Crystal & Space group & Functional & Photon energy at which the absorption coefficient reaches 10 μm⁻¹ [eV] & Reflectance at 589 nm [%] & 589 nm refractive index & Absorption index k at 589 nm & 193 nm refractive index & Absorption index k at 193 nm \\
\hline
InS & Pnnm & HSE & 2.771 & 25.55 & 3.044 & 0.000 & 1.946 & 2.050 \\